Simulation summary

formula & space group & theory & magnetization M [μB per atom] \\
\hline
Mg3WO6 & P21/c & HSE06 & 0.00 \\